Simulation summary

ωB97M-V//ωB97X-D3(BJ) predicts that gaseous AlMe3(thf) (name: trimethyl(tetrahydrofuran)aluminium) (remark: not checked against measurements) has a vertical ionization energy of 8.76 eV and an adiabatic ionization energy of 7.67 eV.
r2SCAN-D4//ωB97X-D3(BJ) predicts that gaseous Ta(NtBu)(NH2)3 (name: triamido(tert-butylimido)tantalum) (remark: not checked against measurements) has a vertical ionization energy of 7.99 eV and an adiabatic ionization energy of 7.35 eV.
PBE0-D3(BJ)//ωB97X-D3(BJ) predicts that gaseous NbH (name: niobium monohydride) (remark: not checked against measurements) has a vertical ionization energy of 7.15 eV, an adiabatic ionization energy of 7.14 eV and a vertical electron affinity of 0.52 eV.
r2SCAN-D4//ωB97X-D3(BJ) predicts that gaseous Ir(hfac)(CO) (name: carbonyl(hexafluoroacetylacetonato)iridium) (remark: not checked against measurements) has a vertical ionization energy of 8.47 eV, an adiabatic ionization energy of 8.40 eV, a vertical electron affinity of 2.30 eV, an adiabatic electron affinity of 2.56 eV and an anion vertical detachment energy of 3.11 eV.
ωB97M-V//ωB97X-D3(BJ) predicts that gaseous BaO (name: barium monoxide) (remark: not checked against measurements) has a vertical ionization energy of 6.75 eV, an adiabatic ionization energy of 6.53 eV, a vertical electron affinity of 0.28 eV, an adiabatic electron affinity of 0.32 eV and an anion vertical detachment energy of 0.33 eV.
ωB97M-V//ωB97X-D3(BJ) gives gaseous BeI2 (name: beryllium diiodide) (remark: not checked against measurements) a vertical ionization energy of 9.88 eV, an adiabatic ionization energy of 9.83 eV, an adiabatic electron affinity of 0.60 eV and an anion vertical detachment energy of 1.55 eV.
ωB97M-V//ωB97X-D3(BJ) predicts that gaseous InCl(OH2) (name: aquachloroindium) (remark: not checked against measurements) has a vertical ionization energy of 9.15 eV, an adiabatic ionization energy of 8.57 eV, a vertical electron affinity of 0.07 eV, an adiabatic electron affinity (the anion is in loosely held pieces) of 0.48 eV and an anion vertical detachment energy (the anion is in loosely held pieces) of 0.94 eV.
ωB97M-V//ωB97X-D3(BJ) predicts that gaseous TiCl3(OiPr) (name: trichloro(isopropoxo)titanium) (remark: not checked against measurements) has a vertical ionization energy of 11.05 eV, a vertical electron affinity of 1.67 eV, an adiabatic electron affinity of 2.40 eV and an anion vertical detachment energy of 2.98 eV.
r2SCAN-D4//ωB97X-D3(BJ) gives gaseous Sn(NMe2) (name: (dimethylamido)tin) (remark: not checked against measurements) a vertical ionization energy of 6.41 eV, an adiabatic ionization energy of 6.41 eV, a vertical electron affinity of 0.57 eV, an adiabatic electron affinity of 0.76 eV and an anion vertical detachment energy of 0.94 eV.
r2SCAN-D4//ωB97X-D3(BJ) predicts that gaseous GeHEt3 (name: triethylgermane) (remark: not checked against measurements) has a vertical ionization energy of 9.08 eV and an adiabatic ionization energy of 8.35 eV.
r2SCAN-D4//ωB97X-D3(BJ) gives gaseous SiCl2(NHMe2) (name: dichloro(dimethylamine)silicon) (remark: not checked against measurements) a vertical ionization energy of 8.04 eV, an adiabatic ionization energy of 7.22 eV, an adiabatic electron affinity (the anion is in loosely held pieces) of 0.48 eV and an anion vertical detachment energy (the anion is in loosely held pieces) of 2.64 eV.
ωB97M-V//ωB97X-D3(BJ) gives gaseous CoCl2(NMe3) (name: dichloro(trimethylamine)cobalt) (remark: not checked against measurements) a vertical ionization energy of 9.34 eV, a vertical electron affinity of 1.23 eV, an adiabatic electron affinity of 1.45 eV and an anion vertical detachment energy of 1.76 eV.
r2SCAN-D4//ωB97X-D3(BJ) gives gaseous MoF2(NH2) (name: amidodifluoromolybdenum) (remark: not checked against measurements) a vertical ionization energy of 8.63 eV, an adiabatic ionization energy of 8.21 eV and a vertical electron affinity of 0.59 eV.
PBE0-D3(BJ)//ωB97X-D3(BJ) predicts that gaseous In(OH) (name: hydroxoindium) (remark: not checked against measurements) has a vertical ionization energy of 9.02 eV and an adiabatic ionization energy of 8.97 eV.
B2GP-PLYP-D3(BJ)//ωB97X-D3(BJ) gives gaseous WCl3 (name: tungsten trichloride) (remark: not checked against measurements) a vertical ionization energy of 8.34 eV, a vertical electron affinity of 1.53 eV, an adiabatic electron affinity of 1.74 eV and an anion vertical detachment energy of 2.52 eV.
r2SCAN-D4//ωB97X-D3(BJ) gives gaseous Sn(OH)2 (name: dihydroxotin) (remark: not checked against measurements) a vertical ionization energy of 9.64 eV, an adiabatic ionization energy of 9.27 eV, a vertical electron affinity of 0.38 eV, an adiabatic electron affinity of 0.60 eV and an anion vertical detachment energy of 0.91 eV.